First-principles data

When interstitial hydrogen in low-density amorphous InGaZnO4 (5.53 g/cm³) (defect charge -1, H bridging two In at 1.99 and 2.00 Å, H to nearest O 2.48 Å) is calculated with r²SCAN (remark: a learned potential made the glass; this method's wavenumbers just missed their lab check), the highest harmonic vibrational frequency of H is 1176 cm⁻¹ and the H Bader charge is -0.48 e.